Computed values

According to PBEsol on HSE06 geometries, Sc incorporated on the Si sublattice (Sc_Si) in beta-silicon nitride in P63/m (charge 0, spin 1/2, about Cs symmetry, nucleus: Sc with 4 N at 1.97 to 2.06 Å, part of the defect, 2.06 Å from the atom with the most spin) has a Voronoi spin population of the atom of -0.004 electrons. According to RPBE//rev-vdW-DF2, NH2 adsorbed on Ru(10-15) precovered with 1.8 (Cp) per nm² (1.69 nm² cell) (remark: the same calculation in rev-vdW-DF2 missed its lab check on clean surfaces; the clean surface's cell may differ in width) has an adsorption energy difference from the bare surface (positive if weaker) of 0.23 eV. At the r2SCAN+rVV10 level, the initially clean α-MoO3(010) surface after adsorption of 5.4 HF molecules per nm² (1.29 nm² slab cell) (remark: a rebuilt layer, which a real surface needn't reach; the slab may be too thin) shows a valence band maximum of the slab's upper half relative to vacuum of -8.38 eV and a lowest unoccupied state in the upper half of the slab, referenced to the vacuum level of -5.72 eV. At the HISS level, Ti on Si's site next to a vacancy of Si in 4H-SiC in P63mc (on the hexagonal site of Si and the quasi-cubic site of Si, net spin 2 μB at charge 0 and 3 μB at charge -1, in a metastable form at charge 0) (remark: the same atoms are lower as another defect; may be a broken-symmetry spin state; the spin is unsure; the pair isn't bound at some charges; such values missed their lab check) shows an Eem for electron capture at q = 0 (vertical, if radiative) of 1.94 eV, a vertical electron photoionization energy of the defect in charge state -1 of 2.57 eV, a vertical PL energy, valence band hole captured by the defect at q = -1 of 1.11 eV and a Franck-Condon photoionization energy for hole release from charge 0 of 1.74 eV.